Calculated properties

## FeTiO3 (iron(II) titanate) (P-1), start: r²SCAN+U
spin-polarised G₀W₀@r2SCAN+U (with r2SCAN+U's spin-orbit coupling added) results
lowest unoccupied d level relative to the conduction band minimum from G₀W₀ on top of r²SCAN+U including spin-orbit coupling: 0.00 eV

## tetragonal spinel copper chromite, start: r²SCAN+U
spin-polarised G₀W₀@r2SCAN+U (with r2SCAN+U's spin-orbit coupling added) results
lowest unoccupied d level relative to the conduction band minimum from G₀W₀ on top of r²SCAN+U including spin-orbit coupling: 0.00 eV